First-principles data

Task: estimate the PBEsol result for Si: silicon with 2 Si removed, in charge state −1, structure 146d13.
Answer: relative energy (starting structure = 0) -0.84 eV